Simulation summary

Compound & Symmetry & Theory & Volume [Å³/atom] \\
\hline
Ag$_6$Ba$_5$Sr & No. 65 & r²SCAN & 33 \\